Computed values

DFT (PBE) gives La4O4SeS (C2/m) a magnetic moment per atom of 0.00 μ_B/atom.
DFT (r2SCAN) predicts that Li5Cr3O8 (C2) has a largest site-resolved magnetic moment of 2.01 μ_B, a volume magnetization μ_0M of 0.61 T and an energetic preference for ferromagnetism over the lowest-lying alternative ordering of 6 meV per magnetic atom.
r2SCAN+U predicts that Ca14Fe4O19 (C2/m) has a largest site-resolved magnetic moment of 3.68 μ_B and a volume magnetization μ_0M of 0.00 T.
hybrid DFT (HSE06) gives SrN2 (I4/mmm) a calculated E_gap of 0.94 eV.
DFT (r2SCAN) gives RbMg8Se8Br (Pmc21) a cell volume per atom of 27.6 A^3/atom.
DFT (r2SCAN) gives Na11Pd2Au7 (C2/m) a cell volume per atom of 21.1 A^3/atom.
DFT (PBE) predicts that SrPt2 (P6/mmm) has a bulk elastic modulus of 83 GPa.
r2SCAN+U gives Na2Lu2FeO5 (P1) a D_calc of 6.82 g/cm^3 and an E_hull (compound itself excluded from the hull) of 32 meV/atom.